Calculated properties

1. Ni3Ti-type ZrPd₃ (0001), 20.7 Å film: PET-OMAD-S (machine-learned potential) surface energy 1.71 J/m²
2. ZrTiSi (100) (P4/nmm), 5.6 Å film: r²SCAN electronic density of states near the Fermi level (within about 0.2 eV) 1.279 states/eV per atom
3. calcium chloride (CaCl₂), thin film exposing the (101) face, about 14 Å thick: optB88-vdW conduction band minimum below the vacuum level 2.19 eV
4. Sc₅AsSe₄ (Immm): GGA-PBEsol electronic density of states near the Fermi level (within about 0.4 eV) 0.534 states/eV per atom